Computed values

Within RPBE//r2SCAN+rVV10, the reaction H2O(g) → OH* + H* (dissociative adsorption) at the two atoms of the upper terrace's last dimer (bare Si and bare Si) on clean Si(001)-(2×1) with rebonded SB steps (4.73 nm² cell) (remark: r2SCAN+rVV10 missed its lab check on barriers; the steps were kept buckled, though a level form with spins is lower in some methods) is found to have an activation energy from the adsorbed state of 0.45 eV, a ΔETS with reactants at infinite separation as reference of -0.02 eV and a ΔE‡_rev of 2.04 eV.

Within HSE06-D3(BJ)//r2SCAN+rVV10, the reaction O-H* + MoO2Br2 → O-MoO2Br* + HBr on methylated amorphous SiO2 as a model for SiOCH, with 2.8 Si–CH3 nm⁻² and 1.4 OH nm⁻² (1.45 nm² cell) (remark: r2SCAN+rVV10 missed its lab check on barriers; one patch of a glass that a learned potential made; the slab may have a lower form) is found to have an activation barrier from the adsorbed state of 0.99 eV and a ΔE‡ relative to the separated reactants of 0.05 eV.